K3Ir2O6 (space group R-3), Rb substituting for K, 1 in 12 by DFT (PBEsol) → theoretical gap between the highest occupied and lowest unoccupied levels 0.033 eV
Cu2Ir2S5O (space group #1) by DFT (LDA) (remark: doubtful: it includes the strain energy of another functional's geometry) → formation energy -0.46 eV atom⁻¹
SnGePt2O8 (space group #71) by SevenNet-0 (machine-learned potential) → Debye temperature (elastic) 413.6 K
PtZr2Si2 (space group #127), Ir_{Pt}, substitution level 1/6 by DFT (r2SCAN) → a 6.347 Å, length of lattice vector c 4.167 Å, mean distance between the dopant and its 4 nearest neighbours 2.453 Å, relative change in volume per atom -0.179 %
PdMnS2 (space group #166) by HISS → maximum local spin moment 3.421 μ_B
Fe4LuB (space group #191), Lu_{Fe}^0 (12-fold site), 36 atoms/cell by r²SCAN+rVV10 → electronic density of states near the Fermi level (within about 0.4 eV) 0.519 states/eV per atom, spin polarisation near the Fermi level -28.09 %, total magnetization of the cell 47.6 μ_B, maximum local spin moment 2.767 μ_B
Co7Fe (space group #187) by EAM (force field) → atomic volume 11.2 Å³ per atom
AlKS2 (space group #15) by MS-PBEl (remark: doubtful: it includes the strain energy of another functional's geometry) → formation energy -1.36 eV atom⁻¹